LDA on r2SCAN+rVV10 geometries predicts that a free-standing (100) film of 6 cation layers cut from antipolar orthorhombic (Pbca) ZrO2 (indexed on a 10.1 × 5.3 × 5.1 Å cell, with 1 × (O added as a peroxide) on each face per 27 Å² cell) (remark: not checked against measurements; the bare film is only metastable) has a chemisorption energy per O from O2 as a peroxo species on the bare film (negative when favoured) of -0.007 eV.